Computed values

At the GGA-PBEsol level, an orthorhombic Na3Ag2Cl5(010) slab (space group Immm) (11.0 Å slab) shows a surface energy of 0.17 J/m2. At the GGA-PBEsol level, a rhombohedral ordered GaAs0.8Sb0.2(11-20) slab (space group R3m) (6.2 Å slab) (remark: doubtful: it includes the strain energy of another functional's geometry) shows a surface energy of 0.68 J/m2. At the GGA-PBE level, a trigonal ZrWC(11-20) slab (space group P3m1) (6.3 Å slab) shows a surface energy of 2.64 J/m2. At the GGA-PBEsol level, trigonal TaNbC (space group P3m1) (remark: doubtful) shows a mean Fermi velocity of 3.236 10⁵ m/s. At the r²SCAN level, a neutral vacant N site (Va_N) (site 4 of 6) in trigonal InGa3Al2N6 (space group P3m1) (36-atom cell, μ_i = μ_i(pure element)) (remark: doubtful: it includes the strain energy of another functional's geometry) shows a defect formation energy of 4.62 eV. At the GGA-PBEsol level, monoclinic Al3P2As (space group Cm) shows a mean distance from Al to its 4 nearest neighbours of 2.401 Å. According to HSE06@PBE, a sheet of monoclinic Sb2SeTe2 (space group Pm) (N = 2 layers) (remark: doubtful) has an ionization energy of 5.01 eV. According to GGA-PBE, a trigonal Pb2SnS2Se(11-20) slab (space group P3m1) (4.3 Å slab) has an ionization energy of 4.64 eV. At the GGA-PBE level, monoclinic Cu2MnNiAs2 (space group P2_1/m) shows a lattice constant a of 6.507 Å, a lattice constant b of 3.678 Å, a lattice constant c of 7.314 Å and a β of the conventional cell of 92.95 °. At the GGA-PBE level, the (100) face of tetragonal Sr2NiWO6 (strontium nickel tungstate) (space group I4/m) (8.4 Å slab) (remark: not the ground state) shows a work function of 5.02 eV. At the HSE level, trigonal In4TeSe2S (space group P3m1) shows a calculated widest gap near the Fermi level of 1.047 eV and a calculated gap between filled and empty levels of 1.047 eV. According to GGA-PBEsol, Hg substituting for Ga in Cr3Ga (space group Pm-3n) (12.5% Hg) has a density of states within about 0.4 eV of the Fermi level of 0.711 states/eV per atom.